Computed values

When PtSi on InAlAs2(110) is calculated with r²SCAN with HSE06 band edges (remark: this method failed a lab check: a barrier's change between two contacts on one III–V crystal; this method failed a lab check: a barrier's change between two nitrides or other such compounds on Si or Ge), the electron barrier is 0.54 eV and the hole barrier is 0.82 eV.